Co3Al2GeO8 in Imm2 by GGA-PBE => largest spin moment on one atom 2.481 μB